DFT results

## InNbTiZn (P4mm), in the HfTiZnIn lattice
r²SCAN results
300 K lattice-scattering resistivity in the basal plane: 21.42 uOhm cm
ρ_c (phonon-limited, 300 K): 109.0 uOhm cm
electron-phonon coupling parameter: 0.294
electron mean free path (EMFP) at 300 K: 6.420 nm

## L21 AlPd2Zr, biaxial ε_∥ = +1%, (001) plane
PBEsol+SOC results
electronic DOS in a window of about ±0.2 eV centered on the Fermi energy: 0.689 states/eV per atom
avg. Fermi velocity v_F: 3.889 10⁵ m/s

## MgSe4Zn3 (Pm)
HSE06 results
formation enthalpy: -1.00 eV atom⁻¹

## Hf2ZrCN2 (P3m1)
r²SCAN+SOC results
mean atomic volume: 12.1 A^3/atom

## Cd2InN4P (Pmn21)
PBEsol results
remark: doubtful: the gap is so narrow that the bands may be inverted
hole conductivity effective mass (directional harmonic mean): 1.038 m_e

## fluorine (P21/c)
HSE06+D3(BJ) results
calculated energy gap: 6.66 eV

## CrB-type VB (Cmcm), -1.2% biaxial strain in the (100) plane
r²SCAN results
d_max from B to its first coordination shell: 1.771 Å
out-of-plane strain ε_⊥ for the (100) orientation: 0.657 %

## InSe4Ta (P2/c)
r²SCAN results
mean atomic volume: 25.0 A^3/atom

## Ba2P (Pnnm)
HSE06 results
formation enthalpy: -0.92 eV atom⁻¹

## Al2Ru (I4/mmm), -0.75% uniaxial strain parallel to [110]
GAM results
remark: without LO-TO splitting
highest Γ-point phonon frequency: 461 cm^-1

## AlCNTi3 (P-3m1)
r²SCAN results
mean atomic volume: 12.3 A^3/atom

## Ba3CoO6 (C2/m), on the lattice of Ba3IrO6
r²SCAN results
mean distance to the closest neighbouring atom: 2.097 Å
average Co-site bond length (6 nearest neighbors): 1.863 Å